{"formula": "C4H8MnN2O6", "sg": "C2/c, no. 15", "xc": "r2SCAN+U+rVV10", "electron effective mass [mₑ]": 9.30}
{"formula": "Y2TaIr4Ga3", "sg": "P-4m2, no. 115", "case": "193Ir Mössbauer spectrum", "xc": "DFT (r2SCAN)", "average isomer shift relative to Ir metal [mm/s]": 0.86}
{"formula": "SrBiSb", "sg": "Cmcm, no. 63", "xc": "r2SCAN+rVV10", "electronic density of states at the Fermi level N(E_F) [per eV per atom]": 0.24}
{"formula": "CaLa2ScBi4", "sg": "P2/m", "xc": "r2SCAN+rVV10", "reflectance at 450 nm [%]": 40, "reflectance at 550 nm [%]": 34, "reflectance at 633 nm [%]": 33, "reflectance at 650 nm [%]": 34}
{"formula": "Rb2NbO3F", "sg": "I4mm, no. 107", "xc": "DFT (r2SCAN)", "ΔE_hull [meV per atom]": 0.0, "atomization energy per atom [eV atom⁻¹]": 5.26, "crystal density [g/cc]": 4.73}
{"formula": "NiAsF", "sg": "P21", "xc": "DFT (r2SCAN)", "modulus of rigidity [GPa]": 40.7, "E [GPa]": 107, "Poisson coefficient": 0.32, "crystal density [g/cc]": 5.88, "inverse volume compressibility [GPa]": 96.2, "A_U": 0.66}
{"formula": "Zr2Ni3CuAl2", "sg": "P3m1, no. 156", "xc": "DFT (r2SCAN)", "imaginary part of the interband dielectric function at 3 eV": 16, "imaginary part of the interband dielectric function at 5 eV": 9.3}
{"formula": "Y4AuC2S", "sg": "P-6m2, no. 187", "xc": "DFT (r2SCAN)", "Y 4d electron count per atom (filled states)": 1.9, "Au 5d electron count per atom (filled states)": 9.6, "occupied Au 5d band centre relative to E_F [eV]": -5.12, "C 2p electron count per atom (filled states)": 3.4, "occupied C 2p band centre relative to E_F [eV]": -1.80, "S 3p electron count per atom (filled states)": 4.7}
{"formula": "Sc8CAs3Se4", "sg": "R-3m, no. 166", "xc": "DFT (r2SCAN)", "volume-normalised absorption cross-section of a small spherical particle in water over 400–700 nm [μm²/μm³]": 12, "volume-normalised absorption cross-section of a small spherical particle in water over 700–1350 nm [μm²/μm³]": 11}
{"formula": "Ba2Ag3Ga4Sn", "sg": "P-4m2, no. 115", "xc": "DFT (r2SCAN)", "Ga 4p electron count per atom (filled states)": 2.5, "occupied Ga 4p band centre relative to E_F [eV]": -2.40, "Sn 5s electron count per atom (filled states)": 1.3, "occupied Sn 5s band centre relative to E_F [eV]": -7.54, "Sn 5p electron count per atom (filled states)": 2.8, "occupied Sn 5p band centre relative to E_F [eV]": -3.23}
{"formula": "C14H26MnO20S2", "sg": "P-1, no. 2", "xc": "r2SCAN+U+rVV10", "⟨V_Bader⟩(Mn) [Å3]": 10.2, "⟨V_Bader⟩(H) [Å3]": 2.8, "⟨V_Bader⟩(C) [Å3]": 9.2, "⟨V_Bader⟩(O) [Å3]": 17.8, "⟨V_Bader⟩(S) [Å3]": 5.3}
{"formula": "Au4SnSb2", "sg": "C2/c, no. 15", "xc": "hybrid DFT (HSE06)", "computed band gap with SOC [eV]": 0.00}
{"formula": "NH4N5", "sg": "Pcca, no. 54", "xc": "r2SCAN+rVV10 shifted to the HSE06 gap", "static refractive index n(0)": 1.63, "high-frequency dielectric constant": 2.66, "index of refraction at 589 nm": 1.65, "static electronic birefringence": 0.206, "birefringence value (Δn) at λ = 589 nm": 0.215, "Abbe value": 56}
{"formula": "Sc5Ge3S", "sg": "P6_3/mcm, no. 193", "xc": "DFT (r2SCAN)", "reflectance at 450 nm [%]": 44, "reflectance at 550 nm [%]": 48, "reflectance at 633 nm [%]": 48, "reflectance at 650 nm [%]": 48}
{"formula": "TaH2", "sg": "Fm-3m, no. 225", "xc": "DFT (r2SCAN)", "density of states at the Fermi level with spin-orbit coupling [per eV per atom]": 0.35, "SOC-corrected cohesive energy [eV atom⁻¹]": 4.17}
{"formula": "TaVMo3", "sg": "Cmcm, no. 63", "xc": "DFT (r2SCAN)", "plasma frequency [eV]": 6.68, "rms band velocity at the Fermi level [×10⁵ m/s]": 7.10, "resistivity–mean free path product (ρλ) [×10⁻¹⁶ Ω m²]": 8.41, "lowest free-carrier plasma energy [eV]": 6.00, "highest plasma frequency ω_p in any direction [eV]": 7.27, "ρλ product along the best axis [×10⁻¹⁶ Ω m²]": 7.26}